{"formula": "the gas-phase protolysis Ta((CH3)3CN)(N(CH3)2)3 + (CH3)2NNH2 → Ta(CH3N(CH3)NH)((CH3)3CN)(N(CH3)2)2 + HN(CH3)2", "xc": "PBE0-D3(BJ)//ωB97X-D3(BJ)", "remark": "the same calculation in ωB97M-V missed its lab check on transition metals' reaction enthalpies", "ΔrH(298 K) [kJ mol⁻¹]": -31.6}
{"formula": "gas-phase protolysis Ti(N(CH3)2)3Cp + CH3OH → Ti(N(CH3)2)2(CH3O)Cp + HN(CH3)2", "xc": "PW6B95-D3(BJ)//ωB97X-D3(BJ)", "remark": "the same calculation in ωB97M-V missed its lab check on transition metals' reaction enthalpies", "ΔrH(298 K) [kJ mol⁻¹]": -67.3}
{"formula": "addition reaction MoO₂Cl₂ + GeH₄ → Mo(GeH₃O)(OH)Cl₂ in the gas phase", "xc": "PBE0-D3(BJ)//ωB97X-D3(BJ)", "remark": "not checked against measurements", "ΔrH(298 K) [kJ mol⁻¹]": -21.2}
{"formula": "gas-phase reaction Sn(CH₃O)₃(CH₃) + CH₃OH → Sn(CH₃O)₄ + CH₄", "xc": "ωB97M-V//ωB97X-D3(BJ)", "ΔrH(298 K) [kJ mol⁻¹]": -20.7, "Gibbs free energy of reaction at 100 °C and 1 bar [kJ mol⁻¹]": -13.0, "Gibbs free energy of reaction at 200 °C and 1 bar [kJ mol⁻¹]": -9.7, "Gibbs free energy of reaction at 300 °C and 1 bar [kJ mol⁻¹]": -6.1, "Gibbs free energy of reaction at 400 °C and 1 bar [kJ mol⁻¹]": -2.3}